{"compound": "Mn in place of one Mo atom 4.0 Å below the stepped Mo(321) surface", "method": "rev-vdW-DF2", "remark": "its moment differs between functionals, so its structure may too", "change in the slab's magnetic moment [μB]": 2.1}